Calculated properties

compound, symmetry, case, method, strain energy [meV atom⁻¹], ⟨σ_∥⟩ (tension positive) [GPa]
CuIn2AsSe2, I-4m2, ε_biax = -1.5% in the (001) plane, GGA-PBEsol, 2.526, -1.043